DyMgSn in I4/mmm by DFT-r2SCAN => 298 K rms displacement ⟨u_c²⟩^(1/2) of dysprosium atoms 0.082 angstrom, rms displacement of Dy perpendicular to c at 298 K 0.084 angstrom, 298 K rms displacement ⟨u_c²⟩^(1/2) of magnesium atoms 0.097 angstrom, rms displacement of Mg perpendicular to c at 298 K 0.103 angstrom, 298 K rms displacement ⟨u_c²⟩^(1/2) of tin atoms 0.086 angstrom, rms displacement of Sn perpendicular to c at 298 K 0.082 angstrom
monoclinic IrSiTe in P2$_{1}$/c, #14, calculated at 600 K by DFT-r2SCAN => lattice contribution to the thermal conductivity 13 W m⁻¹ K⁻¹, isotopically pure lattice thermal conductivity 13 W m⁻¹ K⁻¹, κ$_{lat}$ (grain size 100 nm) 7.3 W m⁻¹ K⁻¹, thermal diffusivity α (lattice only) 6.3 mm²/s, constant-volume heat capacity 2.07 MJ/(m³ K), heat-capacity-weighted mean anharmonic linewidth relative to frequency (%) 0.97
Ba4AgSb3O12 in Im-3m, electrons by HSE06+SOC => Seebeck coefficient α for a doping density of 1e+18/cm³ at 900 K -468 uV/K, Seebeck coefficient α for a doping density of 1e+19/cm³ at 900 K -274 uV/K, Seebeck coefficient α for a doping density of 1e+20/cm³ at 900 K -108 uV/K
monoclinic Ag$_{2}$CdSiSe$_{2}$S$_{2}$ in C2, #5 by DFT-r2SCAN => mean vibrational wavenumber of the Ag sublattice 69 cm-1, mean vibrational wavenumber of the Cd sublattice 91 cm-1, mean vibrational wavenumber of the Si sublattice 364 cm-1, mean vibrational wavenumber of the Se sublattice 149 cm-1, mean vibrational wavenumber of the S sublattice 258 cm-1
rhombohedral BiFe$_{2}$InO$_{6}$ in R3, #146, calculated at 300 K by r²SCAN+U => κ$_{L}$ along a 4.7 W m⁻¹ K⁻¹, lattice thermal conductivity along the b axis 4.7 W m⁻¹ K⁻¹, lattice part of the thermal conductivity along c 4.0 W m⁻¹ K⁻¹
rhombohedral Sn$_{4}$GeTe$_{4}$Se in R3m, #160 by r²SCAN+rVV10 and r²SCAN => second-order elastic constant C$_{11}$ 82.7 GPa, second-order elastic constant C$_{12}$ 20.5 GPa, second-order elastic constant C$_{13}$ 24.5 GPa, second-order elastic constant C$_{33}$ 41.8 GPa, second-order elastic constant C$_{44}$ 13.9 GPa, second-order elastic constant C$_{14}$ 13.3 GPa
monoclinic KNO$_{2}$ (potassium nitrite) in Cm, #8 by DFT-r2SCAN => second-order elastic constant C$_{44}$ 7.9 GPa, second-order elastic constant C$_{55}$ 11.2 GPa, second-order elastic constant C$_{66}$ 2.8 GPa, second-order elastic constant C$_{15}$ 8.6 GPa, second-order elastic constant C$_{25}$ -5.5 GPa, second-order elastic constant C$_{35}$ 0.7 GPa
orthorhombic Sr$_{2}$Ga$_{2}$O$_{5}$ in Pbca, #61 by DFT-r2SCAN => √⟨u²⟩ per Cartesian component for Sr at 0 K 0.041 angstrom, √⟨u²⟩ per Cartesian component for Ga at 0 K 0.038 angstrom, √⟨u²⟩ per Cartesian component for O at 0 K 0.059 angstrom